Computed values

Ca2BeP2 (space group Cmc21); r2SCAN; electron effective mass along the a axis 0.36 m_0; electron m* (∥ c) 0.38 m_0; electron effective mass along [010] 7.7 m_0
CrO₈Pa₂Tl (space group #65); r2SCAN; electron effective mass along [010] 0.55 m_0; electron effective mass along the a axis 1.0 m_0; electron m* (∥ c) 1.3 m_0
Ca₂ClF₂I (space group #99); r2SCAN+rVV10; me* in the ab plane 0.75 m_0; electron m* (∥ c) 0.66 m_0
Ag₂As₂NaRb₃ (space group #6); r2SCAN+rVV10; electron effective mass along [010] 0.21 m_0; me* (11° from c*) 0.42 m_0; me* at 11° from a 0.47 m_0
Rb2PbSnO4 (space group Pmn21); r2SCAN; electron effective mass along the a axis 0.47 m_0; electron m* (∥ c) 1.0 m_0; electron effective mass along [010] 1.4 m_0
C24H16FeN10Se2 (space group P-1); r2SCAN+rVV10; me* (24° from a*) 2.8 m_0; effective mass of electrons at an angle of 16° to [011̄] 3.5 m_0; effective mass of electrons at an angle of 16° to [110] 5.7 m_0
C₁₀H₁₄B₂CdCl₄N₂O₄ (space group #2); r2SCAN+rVV10; me* at 2° from a 15 m_0
ZrGeCl6 (space group C2/m); r2SCAN+rVV10; effective mass of electrons at an angle of 2° to [101] 0.65 m_0; electron effective mass along [010] 7.7 m_0; effective mass of electrons at an angle of 2° to [101̄] 7.8 m_0